Within HSE06 hybrid DFT, the (V_Si + As_Si) complex in α-quartz SiO₂ [No. 154] (remark: As_Si–v_Si(-1) has rearranged away from the named sites; the host may rearrange around As_Si–v_Si(-1)) is found to have a total magnetization for charge state q = -1 of 0 μB. Within r2SCAN meta-GGA, thiospinel CoRh₂S₄(110) surface (CoRhS₂-terminated, with S beneath and, on the other side, S-terminated, with Rh beneath) is found to have a mean E_surf of 1.14 J/m2 and a directionally averaged mean tensile surface stress f of 0.3 N/m. Si_N in BaSiN₂ [No. 64] (site 8f at 0 0.1 0.42) was studied in r2SCAN with HSE06 band edges (remark: further charges may be stable), where its photoluminescence linewidth at 300 K for recombination of a valence-band hole with the defect in charge state -1 equals 0.45 eV. O-vacancy-assisted migration of O-site N in polar orthorhombic HfO₂ (1- charge state) was studied in RPA+ on r2SCAN's orbitals (remark: The program warned of excitonic_instability at the lowest form or on the highest hop, so an electronic state may not be the lowest; At the highest saddle the closed shell isn't the lowest electronic state; If the spin changes on the way, to 2 unpaired electrons, the barrier in HSE06 could be as low as 3.03 eV; r2SCAN's gap at that k-point is only 0.30 eV in one structure, and the RPA is unsure at small gaps; this method missed its lab check), where its migration energy barrier in the [0 0 1] direction equals 2.92 eV. The (001) surface of PrAuSb2 [P4/nmm] (ending in half a plane of Sb over Pr) was studied in r2SCAN+rVV10, where its azimuthally averaged tensile surface stress equals -0.3 N/m. Within HSE06 hybrid DFT, Hᵢ in MgNb₂O₆ [No. 60] is found to have a charge-state transition level (+/0) referenced to the VBM of 4.11 eV and a donor ionization energy (+/0) of 1.20 eV. Within r2SCAN+rVV10, CoNbTe₂ [No. 64] is found to have a DOS(E_F) (with SOC) of 0.55 per eV per atom. Within r2SCAN meta-GGA, Ti₃Ru₄Zn(011̄2) surface [No. 166] (TiZn-terminated, with 2 Ru beneath) is found to have a work function Φ of 3.98 eV. Within r2SCAN meta-GGA, CaIrO₃(0001) surface [No. 182] (terminated by half a layer of O, with CaIr beneath) is found to have a γ_surf of 1.56 J/m2. Within r2SCAN meta-GGA, Nb₄CrSi₃(110) surface [No. 140] (Cr₂Si₂-terminated, with 2 Nb beneath) is found to have a work function Φ of 4.77 eV. C₄H₇N₈NaO₃(001) surface [No. 2] (O-terminated, with NaH beneath) was studied in r2SCAN+rVV10, where its azimuthally averaged tensile surface stress equals 0.1 N/m. N_O in huntite-type NdGa₃(BO₃)₄ (site 9e at 0.59 0 0.5) was studied in r2SCAN with HSE06 band edges (remark: further charges may be stable), where its ZPL energy for electron capture by the 0 charge state equals 4.30 eV, its structural relaxation energy after a defect of charge 0 captures an electron equals 1.37 eV, its mean phonon energy ħω for electron capture at q = 0 equals 84 meV, its HR factor S, lower limit (e⁻ capture, charge state 0) equals 16.3, its classical barrier for electron capture by multiphonon emission at a center of charge 0 equals 1.57 eV and its PL peak position for radiative electron capture by the 0 charge state equals 2.93 eV. W_Nb in sulvanite-type Cu₃NbTe₄ was studied in HSE06 hybrid DFT (remark: further charges may be stable), where its charge-state transition level (+/0) referenced to the VBM equals 1.00 eV, its donor ionization energy (+/0) equals 0.52 eV, its acceptor ionization energy (0/-) equals 1.45 eV and its charge-state transition level (0/-) under the CBM equals 0.07 eV. SrV3O7 [Pmmn] was studied in r2SCAN+U, where its V–O nearest-neighbor distance equals 1.61 angstrom and its Sr–O nearest-neighbor distance equals 2.45 angstrom. F_Se in BaLaAuSeS₂ [No. 63] (in the growth that favours it most) was studied in r2SCAN+rVV10 with HSE06 band edges, where its defect formation energy E^f for a mid-gap Fermi level equals 1.92 eV. The (Zn_Ga + Ge_Ga) complex in beta-Ga₂O₃ was studied in HSE06 hybrid DFT, where its total magnetization for charge state q = +2 equals 2 μB, its total magnetization for charge state q = +1 equals 1 μB and its total magnetization for charge state q = 0 equals 0 μB. Within r2SCAN meta-GGA, Y₄Rh₉Ge₅(0001) surface [No. 166] (terminated by half a layer of Ge, with Y beneath) is found to have a change in distance of the outermost Ge atoms from the slab midplane on relaxation of -0.12 angstrom. Within r2SCAN+rVV10, the (100) surface of Hg2BeTe3 [Cmc21] (ending in Hg over Te, from the bulk band edges) is found to have an ionization potential of 5.07 eV. Within r2SCAN with HSE06 band edges, N on O's site in Bi3Ga5O12 [Ia-3d] (in the growth that favours it most) is found to have a formation energy at the VBM for charge state 0 of 3.38 eV and a formation energy at the VBM for charge state -1 of 4.45 eV. Within r2SCAN with HSE06 band edges, Mg_Li in ilmenite-type LiNbO₃ (in the growth that favours it most) (remark: further charges may be stable) is found to have a formation energy at the VBM for charge state +1 of -3.11 eV. Within r2SCAN with HSE06 band edges, Zn vacancy in Zn2GeSiP4 [I-4] (site 2c at 0 0.5 0.25, in the growth that favours it most) (remark: further charges may be stable) is found to have a defect formation energy E^f for a mid-gap Fermi level of 1.69 eV. Within r2SCAN meta-GGA, ScIr₃Si₇(112̄3) surface [No. 167] (Sc-terminated, with Si beneath and, on the other side, Si-terminated, with Si and 2 Si beneath) is found to have a mean E_surf of 1.55 J/m2 and a directionally averaged mean tensile surface stress f of 2.4 N/m. Within HSE06 hybrid DFT, the (Sc_Ga + C_Ga) complex in wurtzite GaN [No. 186] is found to have a total magnetization for charge state q = +2 of 1 μB, a total magnetization for charge state q = +1 of 0 μB and a total magnetization for charge state q = 0 of 1 μB. Ag₂Mn₃V₃O₁₂(110) surface [No. 15] (terminated by half a layer of Ag, with 2 O beneath) was studied in r2SCAN meta-GGA, where its mean E_surf equals 0.65 J/m2 and its directionally averaged mean tensile surface stress f equals 0.2 N/m.